DFT results

At the r2SCAN+rVV10 level, gallium antimonide (GaSb) shows a distance to the next valence band of 0.00 eV.